DFT results

| Crystal | Space group | Method | Result |
|---|---|---|---|
| Ru<sub>5</sub>Ir<sub>3</sub> | No. 65 | r²SCAN | real relative permittivity (n² − k²) at 633 nm -23; Im(ε) at 633 nm 45 |
| Rb2MoI5Br | Fmm2 | HSE06 | calculated smallest direct gap 0.17 eV |
| Ca<sub>2</sub>Ga<sub>2</sub>Al<sub>5</sub> | No. 123 | r²SCAN | unscreened plasma frequency 5.25 eV; Fermi velocity v<sub>F</sub> (rms) 8.29 ×10⁵ m/s; λ × ρ<sub>0</sub> 15.5 ×10⁻¹⁶ Ω m²; ω<sub>p</sub>,min 3.90 eV; max. plasma freq. 5.80 eV; resistivity scaling figure of merit ρλ for the best axis 13.0 ×10⁻¹⁶ Ω m² |
| V<sub>6</sub>NiGa | No. 200 | r²SCAN+SOC | V orbital moment for magnetization along the a axis -0.007 μB; Ni orbital moment for magnetization along the a axis 0.014 μB |